First-principles data

Q: What does r2SCAN+U+rVV10 give for ilmenite-type manganese metastannate?
A: The magnetic moment per atom is 0.00 μ_B/atom.

Q: What does r²SCAN give for YCeB8 (space group No. 65) (remark: the magnetic order is undecided)?
A: The magnetic moment per atom is 0.00 μ_B/atom.

Task: estimate the r2SCAN+rVV10 result for Zr2CSe MAX phase.
Answer: magnetic moment per atom 0.00 μ_B/atom

Task: estimate the r2SCAN+rVV10 result for BaSrLaI7 (space group C2/m).
Answer: magnetic moment per atom 0.00 μ_B/atom